Simulation summary

r2SCAN predicts that O4SiTi in P4122 (remark: doubtful) has a directional harmonic mean hole mass ⟨1/mh*⟩⁻¹ of 1.463 mₑ.
PBE predicts that a two-dimensional (2D) nanosheet of As2Ga3N (with the lattice vectors of Ga3P2N) has a directional harmonic mean hole mass ⟨1/mh*⟩⁻¹ of 0.580 mₑ.